First-principles data

Crystal	Space group	System	Functional	Remark	Result
S substituting for Co at the coincidence interface of Si-terminated CoSi2(111) with Ti(0001)	-	minimum-energy site, one solute / 0.86 nm², 7:12 surface supercell match, θ = 10.9°, Ti strains -2.2% and -2.2%	DFT-r2SCAN	an idealized interface, with no sites tried inside the Ti; the partner has distorted; a lower, rearranged form isn't counted; the host has moments that may be an artifact; the interface was relaxed in a higher electronic state	shortest S-Ti distance from the solute 2.38 Å; shortest S-Si distance from the solute 2.46 Å; Bader charge of the S solute -1.25 e; Hirshfeld magnetic moment of the S solute 0.00 μB; Voronoi volume of the S solute 14.4 Å³
ZnInGaO$_{4}$	R3m	Ga-site Ge, ordered approximant, 1e20 defects/cc, each with charge +1, excl. free-carrier scattering, directional avg.	r2SCAN + T-matrix and Boltzmann transport	this method missed its lab check on dopants that give free carriers; the defect's scattering is probably a little low; the real, disordered material conducts heat much less well	lattice thermal conductivity at 200 K 42.2 W/(m K); lattice thermal conductivity at 400 K 17.0 W/(m K); lattice thermal conductivity at 600 K 10.7 W/(m K)
MoSi$_{2}$	-	step along [1-10] on the (110) surface, C11b structure, unreconstructed, one layer high, from the vicinal (2 2 -1) surface with terraces 15.6 Å wide, second lowest-energy edge termination in PBEsol at midway chemical potentials, whose least coordinated atom is Si with 5 neighbours, stoichiometric	RPBE on rescaled PBEsol geometries	the same calculation in r2SCAN+rVV10 missed its lab check	step formation energy per period 566 meV; step formation energy per length 123.9 meV/Å
bare Ru(0001)	-	reaction [C3H8N]* + HfCl4 → Cl* + [C3H8N]HfCl3* at a full inhibitor layer of trimethylamine (bound by NMe3 → C3H8N* + ½ H2; 3.2 per nm²), 1.57 nm² cell, gas at 10 Pa	transition-state theory on optB88-vdW//r2SCAN+rVV10	not checked against measurements; from a constrained structure, not a true saddle; the product can fall back, so it assumes a further step that takes 1 s; the top may be a constrained point on the way into the layer; with estimated vibrations	log10 of the net rate per site in s⁻¹, ignoring competing reactions (150 °C) -2.6; log10 of the net rate per site in s⁻¹, ignoring competing reactions (250 °C) -4.7; log10 of the net rate per site in s⁻¹, ignoring competing reactions (350 °C) -6.0
CCHCHCHCHC on Mo(110)	-	-	r2SCAN+rVV10//rev-vdW-DF2	the same calculation in rev-vdW-DF2 missed its lab check	formation energy (against CH4(g) and H2(g)) 5.14 eV
Si dangling bond back-bonded to three Si atoms near the nitrided SiO$_{2}$/Si(001) interface	-	1.4 angstroms inside the silicon from interface 1	HISS	one site in one model; the same calculation in HSE06 failed its lab check	effective correlation energy U (charge 0) 1.13 eV
gas-phase reaction AlEt3(NCMe) → AlEt3 + MeCN	-	NCMe: acetonitrile	ωB97M(2)//PBE0-D3(BJ)	this method missed its lab check	bond dissociation enthalpy at 298 K 73.1 kJ/mol
beta-Si$_{3}$N$_{4}$	P6$_{3}$/m	Si-site Bi, total magnetization (μB): 1 for q = 0, 0 for q = -1, metastable minimum for q = -1	DD-r2SCAN	one charge is never the lowest (negative U); such barriers missed their lab check, and real ones can be far lower	Marcus capture barrier (electron capture at charge 0) 1.92 eV; Marcus capture barrier (hole capture at charge -1) 1.61 eV
a-HfO$_{2}$ with Ru(0001) top and bottom electrodes	-	O atom (bonded to 2 Hf at 1.99 to 2.12 Å and 1 Ru at 2.30 Å; 1.9 Å into the amorphous HfO2 from the electrode's outer plane) in a stack	PBEsol ΔSCF on r2SCAN geometries	atoms' shifts narrowly missed their lab check; one small model of the interface; the stack has a lower, rebuilt form; the shift's zero is unsure by a few tenths of an eV	core-level O 1s binding-energy shift (relative to the mean line 3 to 5.5 Å from the metal in the amorphous HfO2) 0.12 eV; initial-state part of the O 1s shift (relative to the mean line 3 to 5.5 Å from the metal in the amorphous HfO2) 0.98 eV; final-state (screening) part of the O 1s shift (relative to the mean line 3 to 5.5 Å from the metal in the amorphous HfO2) -0.86 eV
gas-phase dissociative electron attachment e⁻ + BCl2(OiPr) → BCl(OiPr) + Cl⁻	-	-	PBE0-D3(BJ)//ωB97X-D3(BJ)	not checked against measurements	thermochemical threshold energy at 0 K 1.55 eV
the reactant complex of the gas-phase ligand exchange Pt(CH3)2(cod) + AlH3 → PtH(CH3)(cod) + AlH2(CH3)	-	singlet; cod: 1,5-cyclooctadiene	PW6B95-D3(BJ)//ωB97X-D3(BJ)	not checked against measurements	enthalpy at 298 K relative to the separated reactants -77.8 kJ/mol
a-HfO$_{2}$ with a surface OH coverage of 6.7 per nm²	-	reaction Hf(NMe2)4 → HfC8H24N4(H)* (in which the surface's O-H bond parts, with what it took from the surface in brackets; Hf(NMe2)4 = tetrakis(dimethylamido)hafnium) at a full inhibitor layer of aniline (bound by aniline + OH* → C6H6N* + H2O; 4.2 per nm²), 1.19 nm² supercell	r2SCAN+rVV10	not checked against measurements; one patch of a glass that a learned potential made	transition-state energy (relative to the separated reactants) 0.59 eV; activation barrier (from the adsorbed state) 1.31 eV; shift of the transition-state energy by the inhibitor (inhibited less uninhibited surface, each at its best site) 3.04 eV